Calculated properties

B-type Y₂O₃ by r2SCAN -> density 5.45 g/cm³, energy above competing phases 35 meV/atom, cohesive energy 7.18 eV/atom [experimental value: density = 5.43 g/cm³ (monoclinic); Y2O3 (Ia-3): cohesive energy = 7.257 eV per atom (heats of formation)]
orthorhombic AlCdSbS (Pca2₁, #29) by r2SCAN+rVV10 -> density 4.56 g/cm³, energy above competing phases 46 meV/atom, cohesive energy 3.28 eV/atom